Compound, Symmetry, Method, Absorptive part ε2 of the interband dielectric function averaged from 800 to 2500 nm
CrFe4Co, "P4/mmm, tetragonal", DFT-r2SCAN, 42
Sr2TiNbO6, "P4/mmm, tetragonal", r2SCAN+U, 0.18